Computed values

Calculations on chalcopyrite CuInTe2(110) covered by rutile-type RuO2(100) with r²SCAN+rVV10 (remark: this method failed a lab check: work of separation) yield an interface separation energy of 0.92 J/m². With r²SCAN+rVV10, we obtain for rhombohedral RbSmS2(10-14) covered by hexagonal NbSe2(0001) (remark: this method failed a lab check: work of separation) an interface separation energy of 0.41 J/m². Calculations on Mo(110)/Pb-terminated PbTiO3(100) with r²SCAN+rVV10 (remark: this method failed its lab check) yield a work of interfacial separation per unit area of 1.24 J/m², a W_adh (upper limit 2 × metal surface energy) of 1.24 J/m² and an angle of contact of 129 °. Calculations on trigonal La2O3(0001) covered by tetragonal Sn(101) with r²SCAN+rVV10 (remark: this method failed a lab check: work of separation) yield an interface separation energy of 0.59 J/m². With r²SCAN+rVV10, we obtain for trigonal CaZn2P2(0001) covered by orthorhombic Pb3O4(100) an interface separation energy of 0.59 J/m², a shortest distance across the interface of 2.09 Å and an interface dipole potential step ΔV of -0.05 eV. With r²SCAN+rVV10, we obtain for Pnma Cr3C(010) on F-43m SiC(110) (remark: this method failed a lab check: work of separation) an interface separation energy of 5.27 J/m². With r²SCAN+rVV10, we obtain for TiAl(101) on ZrO2(111) (baddeleyite structure) (remark: this method failed a lab check: a work of adhesion's change between two substrates) a work of interfacial separation per unit area of 1.69 J/m², a W_adh (upper limit 2 × metal surface energy) of 1.69 J/m² and an angle of contact of 100 °. Calculations on cubic ZnSe(111)A covered by trigonal Pr2O3(0001) with r²SCAN+rVV10 yield an interface separation energy of 1.33 J/m², a shortest distance across the interface of 2.01 Å and an interface dipole potential step ΔV of -0.90 eV. With r²SCAN+rVV10, we obtain for Os(0001)/Pt2Si(112) a work of interfacial separation per unit area of 3.86 J/m², a W_adh (upper limit 2 × metal surface energy) of 3.86 J/m², an angle of contact of 87 ° and an equilibrium interface separation deq of 2.06 Å. Calculations on I-42m Cu2HgSiTe4(001) on F-43m AlAs(100) with r²SCAN+rVV10 yield an interface separation energy of 0.48 J/m², a shortest distance across the interface of 2.38 Å and an interface dipole potential step ΔV of -0.51 eV. With r²SCAN+rVV10, we obtain for hexagonal MoP(0001) covered by monoclinic TaTe2(20-1) an interface separation energy of 2.12 J/m², a shortest distance across the interface of 2.68 Å and a ΔΦ (TaTe2 relative to MoP) of 0.72 eV. Calculations on normal spinel MgIn2S4(100) covered by hexagonal Ta2AlC(0001) with r²SCAN+rVV10 (remark: this method failed a lab check: work of separation) yield an interface separation energy of 2.78 J/m². Calculations on monoclinic TaAs2(100) covered by CaCu5-type YCo5(10-10) with r²SCAN+rVV10 yield an interface separation energy of 2.95 J/m², a shortest distance across the interface of 2.25 Å and a ΔΦ (YCo5 relative to TaAs2) of -0.08 eV. Calculations on hexagonal Zr3Al3C5(0001) covered by CaF2-type NiSi2(111) with r²SCAN+rVV10 yield an interface separation energy of 2.46 J/m², a shortest distance across the interface of 2.49 Å and a ΔΦ (NiSi2 relative to Zr3Al3C5) of 1.94 eV. With r²SCAN+rVV10, we obtain for wurtzite-stannite Cu2CdSiSe4(110) covered by hexagonal Tm(10-10) (remark: this method failed a lab check: work of separation) an interface separation energy of 2.26 J/m². Calculations on trigonal Ag2F(10-10) covered by NiAs-type RhTe(10-10) with r²SCAN+rVV10 yield an interface separation energy of 1.26 J/m², a shortest distance across the interface of 2.71 Å and a ΔΦ (RhTe relative to Ag2F) of -0.13 eV. With r²SCAN+rVV10, we obtain for Sr(111) on Nb-ended Nb2AlC(0001) (211 MAX structure) a work of interfacial separation per unit area of 2.09 J/m², a W_adh (upper limit 2 × metal surface energy) of 0.86 J/m², an angle of contact of 0 ° and an equilibrium interface separation deq of 3.00 Å. Calculations on orthorhombic Sr3P4(010) covered by orthorhombic PdSi(011) with r²SCAN+rVV10 (remark: this method failed a lab check: work of separation) yield an interface separation energy of 1.24 J/m². With r²SCAN+rVV10, we obtain for Cu(111)/Ni2B(112) a work of interfacial separation per unit area of 3.61 J/m², a W_adh (upper limit 2 × metal surface energy) of 3.61 J/m², an angle of contact of 19 ° and an equilibrium interface separation deq of 1.26 Å. With r²SCAN+rVV10, we obtain for B1 MgO(100) covered by H-phase Ti2AlN(0001) (remark: this method failed a lab check: work of separation) an interface separation energy of 0.83 J/m². With r²SCAN+rVV10, we obtain for P-4m2 Ga2AsP(001) [zincblende (100)] on I41/amd TiO2(112) an interface separation energy of 0.67 J/m², a shortest distance across the interface of 1.96 Å and an interface dipole potential step ΔV of -0.50 eV. With r²SCAN+rVV10, we obtain for tetragonal Cu2CdSnS4(001) covered by cubic NaCl(100) an interface separation energy of 0.36 J/m², a shortest distance across the interface of 2.79 Å and an interface dipole potential step ΔV of -0.67 eV. Calculations on tetragonal ZnP2(001) covered by tetragonal FeNi(001) with r²SCAN+rVV10 (remark: this method failed a lab check: work of separation) yield an interface separation energy of 2.63 J/m². Calculations on Nowotny–Juza LiZnN(100) covered by orthorhombic MgGeN2(100) with r²SCAN+rVV10 yield an interface separation energy of 1.70 J/m², a shortest distance across the interface of 1.87 Å and an interface dipole potential step ΔV of 0.28 eV. With r²SCAN+rVV10, we obtain for Fm-3m Ir(111) on Pm-3n V3Sn(111) an interface separation energy of 5.55 J/m², a shortest distance across the interface of 2.42 Å and a ΔΦ (Ir relative to V3Sn) of 1.61 eV. Calculations on P42/mnm RuIn3(101) on Pmc21 ScAlN2(110) [wurtzite (10-10)] with r²SCAN+rVV10 yield an interface separation energy of 1.67 J/m², a shortest distance across the interface of 2.14 Å and an interface dipole potential step ΔV of 1.47 eV. Calculations on orthorhombic Sr2PdO3(001) covered by cubic AlP(110) with r²SCAN+rVV10 yield an interface separation energy of 1.07 J/m², a shortest distance across the interface of 1.82 Å and an interface dipole potential step ΔV of 3.47 eV. With r²SCAN+rVV10, we obtain for hexagonal Nb2GaC(0001) covered by orthorhombic Cu3Sn(100) an interface separation energy of 3.81 J/m², a shortest distance across the interface of 2.59 Å and a ΔΦ (Cu3Sn relative to Nb2GaC) of -0.03 eV. With r²SCAN+rVV10, we obtain for orthorhombic Ba2ZnSb2(010) covered by orthorhombic FeAl6(111) (remark: this method failed a lab check: work of separation) an interface separation energy of 0.94 J/m². With r²SCAN+rVV10, we obtain for zircon-type NbBO4(100) covered by rhombohedral BaTiO3(11-20) an interface separation energy of 1.89 J/m² and a shortest distance across the interface of 1.94 Å. With r²SCAN+rVV10, we obtain for ReO3-type ScF3(100) covered by NaCl-type ThSe(100) (remark: this method failed a lab check: work of separation) an interface separation energy of 0.70 J/m². Calculations on Pnma TcP3(100) on Pna21 CdP2(100) with r²SCAN+rVV10 yield an interface separation energy of 1.16 J/m², a shortest distance across the interface of 2.50 Å and an interface dipole potential step ΔV of 0.68 eV.